At the the Boltzmann equation for a metal (on r²SCAN's electron-phonon coupling, with PBEsol's spin-orbit correction) level, TaNbSe (space group P4/nmm, no. 129) shows a r2SCAN electron mean free path at room temperature, including any spin-orbit correction of 3.1 nm, a phonon contribution to the electrical resistivity at room temperature at the r2SCAN level, with any spin-orbit coupling (SOC) correction included of 104.52 μΩ·cm, a r2SCAN resistivity of a square wire of width 8 nm at room temperature, including any spin-orbit correction of 109.6 μΩ·cm, a Drude relaxation time at room temperature (r2SCAN, with any spin-orbit correction) of 5.6 fs, a maximum-to-minimum directional resistivity ratio of 3.36 and an electron-phonon resistivity at room temperature along the direction of highest conductivity of 80.06 μΩ·cm.

At the the Boltzmann equation for a metal (on r²SCAN's electron-phonon coupling, with PBEsol's spin-orbit correction) level, Hf2NbAl (space group Cmcm) shows a r2SCAN electron mean free path at room temperature, including any spin-orbit correction of 2.5 nm, a ρph(300 K) of 89.10 μΩ·cm, a r2SCAN resistivity of a square wire of width 8 nm at room temperature, including any spin-orbit correction of 99.4 μΩ·cm, a Drude relaxation time at room temperature (r2SCAN, with any spin-orbit correction) of 7.7 fs, a ratio of worst-direction to best-direction resistivity in r2SCAN, after any SOC correction of 1.25 and an electrical resistivity due to phonon scattering at room temperature in the direction of highest conductivity (r²SCAN plus any spin-orbit coupling correction) of 80.33 μΩ·cm.

According to phonons alone in r²SCAN, at 300 K, Ti10Ga3As3 (space group P-62m) has a r2SCAN electron mean free path at room temperature, including any spin-orbit correction of 3.8 nm and a phonon contribution to the electrical resistivity at room temperature at the r2SCAN level, with any spin-orbit coupling (SOC) correction included of 71.95 μΩ·cm.

According to phonons alone in r²SCAN, at 300 K, ScNb2B6 (space group P6/mmm, no. 191) has a r2SCAN electron mean free path at room temperature, including any spin-orbit correction of 14.6 nm and a phonon contribution to the electrical resistivity at room temperature at the r2SCAN level, with any spin-orbit coupling (SOC) correction included of 7.91 μΩ·cm.

According to phonons alone in r²SCAN, at 300 K, ZrTiSi2 (space group Pmn21) has a r2SCAN electron mean free path at room temperature, including any spin-orbit correction of 15.3 nm and a phonon contribution to the electrical resistivity at room temperature at the r2SCAN level, with any spin-orbit coupling (SOC) correction included of 22.42 μΩ·cm.

According to phonons alone in r²SCAN, at 300 K, Ti4GaC3 MAX phase has a r2SCAN electron mean free path at room temperature, including any spin-orbit correction of 13.4 nm and a phonon contribution to the electrical resistivity at room temperature at the r2SCAN level, with any spin-orbit coupling (SOC) correction included of 19.20 μΩ·cm.

At the phonons alone in r²SCAN, at 300 K level, Cu7Al (space group Fm-3m, no. 225) shows a r2SCAN electron mean free path at room temperature, including any spin-orbit correction of 24.3 nm and a ρph(300 K) of 3.53 μΩ·cm.

At the the Boltzmann equation for a metal (on r²SCAN's electron-phonon coupling, with PBEsol's spin-orbit correction) level, V4W3Al (space group Pmmm, no. 47) shows a r2SCAN electron mean free path at room temperature, including any spin-orbit correction of 5.3 nm, a ρph(300 K) of 32.19 μΩ·cm, a r2SCAN resistivity of a square wire of width 8 nm at room temperature, including any spin-orbit correction of 29.9 μΩ·cm, a Drude relaxation time at room temperature (r2SCAN, with any spin-orbit correction) of 14.0 fs, a ratio of worst-direction to best-direction resistivity in r2SCAN, after any SOC correction of 2.83 and an electrical resistivity due to phonon scattering at room temperature in the direction of highest conductivity (r²SCAN plus any spin-orbit coupling correction) of 20.25 μΩ·cm.

According to phonons alone in r²SCAN, at 300 K, Ti4Al2ON (space group P-3m1) has a r2SCAN electron mean free path at room temperature, including any spin-orbit correction of 4.1 nm and a ρph(300 K) of 46.35 μΩ·cm.

According to phonons alone in r²SCAN, at 300 K, CaCo2Si2 (space group I4/mmm, no. 139) has a r2SCAN electron mean free path at room temperature, including any spin-orbit correction of 14.7 nm and a phonon contribution to the electrical resistivity at room temperature at the r2SCAN level, with any spin-orbit coupling (SOC) correction included of 11.53 μΩ·cm.

At the the Boltzmann equation for a metal (on r²SCAN's electron-phonon coupling, with PBEsol's spin-orbit correction) level, YIrGe (space group Pnma, no. 62) shows a r2SCAN electron mean free path at room temperature, including any spin-orbit correction of 5.7 nm, a phonon contribution to the electrical resistivity at room temperature at the r2SCAN level, with any spin-orbit coupling (SOC) correction included of 65.94 μΩ·cm, a r2SCAN resistivity of a square wire of width 8 nm at room temperature, including any spin-orbit correction of 73.3 μΩ·cm, a Drude relaxation time at room temperature (r2SCAN, with any spin-orbit correction) of 11.8 fs, a maximum-to-minimum directional resistivity ratio of 2.11 and an electron-phonon resistivity at room temperature along the direction of highest conductivity of 54.06 μΩ·cm.

At the phonons alone in r²SCAN, at 300 K level, CaNi3Zn2 (space group P6/mmm) shows a r2SCAN electron mean free path at room temperature, including any spin-orbit correction of 10.5 nm and a phonon contribution to the electrical resistivity at room temperature at the r2SCAN level, with any spin-orbit coupling (SOC) correction included of 11.26 μΩ·cm.